When a (010)-oriented surface of MgSc5N6 (C2/m, #12) (4.7 Å thick film) is calculated with r2SCAN+rVV10, the density of states N(E) averaged over approximately EF ± 0.2 eV is 0.425 states/eV per atom.

We ran rVV10 on a sheet of VCl3 (C2/m) (1 layer) and found that its density of states N(E) averaged over approximately EF ± 0.2 eV is 0.862 states/eV per atom, its DOS spin polarization near EF is 100 % and its maximum atom-resolved spin moment is 1.778 μ_B.

We ran HSE06+D3 on HfZr3Se8 (R-3m) and found that its electron effective mass is 0.41 m0.

We ran HISS on AuIn8 (I4/mmm, #139) and found that its density of states N(E) averaged over approximately EF ± 0.2 eV is 0.356 states/eV per atom.